Computed values

HSE06 run on missing O atom near the interface of amorphous HfO2 with amorphous InGaZn4O7, 0.9 Å from interface 2 in a-InGaZn4O7, coordinated by 1 Hf, 1 In and 2 Zn (remark: one site in one model; the glass itself may hold the carrier; this method missed its lab check) finished: (+1/0) charge transition level above the VBM of amorphous InGaZn4O7 = 1.71 eV, E_c − E(+1/0), amorphous InGaZn4O7 = 0.76 eV, (+1/0) charge transition level above the VBM of amorphous HfO2 = 1.73 eV, E_c − E(+1/0), amorphous HfO2 = 3.82 eV
HISS run on missing O atom near the interface of amorphous Al2O3 with amorphous InGaZn4O7, 1.0 Å into the a-InGaZn4O7 from interface 1 (remark: one site in one model; one charge is only metastable; the glass itself may hold the carrier; a lower structure may be missing; the same calculation in HSE06 missed its lab check) finished: (+2/+1) charge transition level above the VBM of amorphous InGaZn4O7 = 3.76 eV